Computed values

We ran HSE06 on r2SCAN+rVV10 geometries on a free-standing (001) film of 6 cation layers cut from monoclinic (P21/c) Hf0.5Zr0.5O2 (Hf and Zr in alternate planes, with 2 NH3 taken up on each face per 27 Å² cell) (remark: this method missed its lab check; sensitive to the arrangement of H; the k-mesh can miss a band edge) and found that its ionization energy from the bulk VBM at the surface with the higher vacuum level is 5.34 eV and its bulk-referenced IP of the surface with the lower vacuum energy is 5.17 eV.

When a freestanding HfO2 membrane with (001) faces and 4 cation layers, derived from the tetragonal P42/nmc polymorph (orientation given for a 3.6 × 3.6 × 5.2 Å bulk cell, each surface carrying 2 adsorbed H2O per 25 Å²) is calculated with one-shot HSE06 on r2SCAN+rVV10 orbitals and geometries (remark: not checked against measurements; the film left that phase as it relaxed, and what it became depends on the search; sensitive to the arrangement of H; the k-mesh can miss a band edge), the ionization energy averaged over both surfaces is 7.13 eV, the electron affinity averaged over both surfaces is 0.79 eV and the computed E_g (counting any surface states) is 6.34 eV.

When a Pca2_1 ZrO2 (100) slab in vacuum (8 cation layers) (polar c axis, bare surfaces) is calculated with one-shot HSE06 on r2SCAN+rVV10 orbitals and geometries (remark: this method missed its lab check; the k-mesh can miss a band edge), the depth of the bulk valence band maximum below the average of the two surface vacuum levels is 8.54 eV.